HfSnS4 (C2/m); HSE06+D3(BJ); lowest zone-center optical phonon frequency (negative if imaginary) 47.16 cm⁻¹
ordered Zn0.5Cd0.5SnP1.5As0.5 (P1); MACE-MPA-0 (machine-learned potential); lowest zone-center optical phonon frequency (negative if imaginary) 58.95 cm⁻¹